DFT results

dehydrated a-SiO$_2$ surface carrying free OH groups (1.4 per nm²) alongside strained, exposed Si atoms, C atom (bonded to 3 H and C; 1.1 Å above the adsorbate-free surface's top heavy atom; one of 2 alike) of intact adsorbed SiH2(NEt2)2, adsorption density 0.69 nm⁻² by HSE06 ΔSCF on r2SCAN+rVV10 geometries (remark: not checked against measurements; one small patch, and a learned potential made the glass; the surface is metastable, as it has a lower form; at best metastable, as a reacted form is lower) → core-level C 1s binding-energy shift (relative to C bonded to 3 H and C in gaseous SiH2(NEt2)2) 0.50 eV